Calculated properties

interstitial H in amorphous In2O3 (in cells of 150 atoms), 18 sampled sites that can trap electrons, Fermi level at the conduction band minimum
functional: r²SCAN
remark: a learned potential made the glass; not checked against measurements
fraction of sites where charge state +1 has the lowest formation energy: 100 %

H interstitial in an amorphous In-Ti mixed oxide (In:Ti = 5:1 by moles of metal), 18 sampled sites that can trap electrons, Fermi level at the conduction band minimum
functional: HSE06
remark: a learned potential made the glass; not checked against measurements; single trapped electrons weren't searched, and may be lower in hybrids
fraction of sites where charge state +1 has the lowest formation energy: 100 %

one H substituting for O in amorphous In-W-Zn oxide (In:W:Zn = 3:1:2), 12 sampled sites that can trap electrons, Fermi level at the conduction band minimum
functional: r²SCAN
remark: a learned potential made the glass; not checked against measurements; single trapped electrons weren't searched, and may be lower in hybrids
fraction of sites where charge state +1 has the lowest formation energy: 92 %
fraction of sites where charge state -1 has the lowest formation energy: 8 %

an O vacancy holding one H in amorphous In-Ga-Zn oxide (In:Ga:Zn = 3:1:1), 21 sampled sites that can trap electrons, Fermi level at the conduction band minimum
functional: DD-PBE0
remark: a learned potential made the glass; not checked against measurements
fraction of sites where charge state +1 has the lowest formation energy: 100 %